DFT results

We ran r2SCAN on Ho5Pd2In4 [Pbam] and found that its first-neighbor distance r(Ho–Pd) is 2.81 Å, its first-neighbor distance r(Pd–In) is 2.92 Å and its first-neighbor distance r(Ho–In) is 3.19 Å.
We ran r²SCAN+rVV10 on TlSbBr6 [C2/c] and found that its first-neighbor distance r(Sb–Br) is 2.57 Å and its first-neighbor distance r(Tl–Br) is 3.41 Å.
We ran r2SCAN on LaNiSi3 [I4mm] and found that its first-neighbor distance r(Ni–Si) is 2.33 Å and its first-neighbor distance r(La–Si) is 3.12 Å.
When ZnPt2AuO6 [Cmmm] is calculated with r2SCAN, the first-neighbor distance r(Au–O) is 1.99 Å, the first-neighbor distance r(Pt–O) is 2.04 Å and the first-neighbor distance r(Zn–O) is 2.21 Å.
We ran r2SCAN on HfFe3Ge2 [P63/mmc] and found that its first-neighbor distance r(Fe–Ge) is 2.38 Å, its first-neighbor distance r(Fe–Fe) is 2.49 Å and its first-neighbor distance r(Hf–Ge) is 2.80 Å.
When TlZnPuTe3 [Cmcm] is calculated with r²SCAN+rVV10, the first-neighbor distance r(Zn–Te) is 2.64 Å, the first-neighbor distance r(Pu–Te) is 3.13 Å and the first-neighbor distance r(Tl–Te) is 3.47 Å.
We ran r2SCAN on Ni2Zn2Ga [C2/m] and found that its first-neighbor distance r(Ni–Ga) is 2.45 Å and its first-neighbor distance r(Zn–Zn) is 2.46 Å.
When W3CrB4 [Imm2] is calculated with r2SCAN, the first-neighbor distance r(B–B) is 1.84 Å, the first-neighbor distance r(Cr–B) is 2.22 Å and the first-neighbor distance r(W–B) is 2.29 Å.
When FeCoNi2 [I4/mmm] is calculated with r2SCAN, the first-neighbor distance r(Fe–Co) is 2.46 Å and the first-neighbor distance r(Ni–Ni) is 2.46 Å.
We ran r2SCAN on Ba5Ag2 [C2/c] and found that its first-neighbor distance r(Ba–Ag) is 3.41 Å.
When La8Rh3Au3N [R-3m] is calculated with r2SCAN, the first-neighbor distance r(La–N) is 2.66 Å, the first-neighbor distance r(La–Rh) is 2.89 Å and the first-neighbor distance r(La–Au) is 3.10 Å.
We ran r²SCAN+rVV10 on Rb2SiTe2S [P-1] and found that its first-neighbor distance r(Si–S) is 2.20 Å, its first-neighbor distance r(Si–Te) is 2.45 Å and its first-neighbor distance r(Rb–S) is 3.57 Å.